hybrid DFT (HSE06) run on an adatom of B on free-standing monolayer 2H-MoSe2 (remark: the same atoms are lower as another defect; such sites, shapes and spins missed their lab check) finished: h_B above the outer atomic plane (q = +1) = 0.35 angstrom, Bader partial charge on the B atom, cell charge +1 = 0.56 e, N_↑ − N_↓ (q = 0) = 1 Bohr magnetons, nearest-neighbour B–Se distance in charge state 0 = 1.96 angstrom, h_B above the outer atomic plane (q = 0) = 0.12 angstrom, Bader partial charge on the B atom, cell charge 0 = 0.59 e